amorphous La40O60, oxygen vacancy defect, mean value for the sites sampled
functional: DFT-HSE06
remark: this method missed its lab check; a learned potential made the glass
+1 → +2 charge transition level above the valence band top, atoms fixed in the relaxed structure of charge state +1: 2.63 eV
vertical charge transition level below the CBM, charge +1 to +2: 2.13 eV
+1 → 0 charge transition level above the valence band top, atoms fixed in the relaxed structure of charge state +1: 4.60 eV
vertical charge transition level below the CBM, charge +1 to 0: 0.18 eV
0 → +1 charge transition level above the valence band top, atoms fixed in the relaxed structure of charge state 0: 3.36 eV
vertical charge transition level below the CBM, charge 0 to +1: 1.40 eV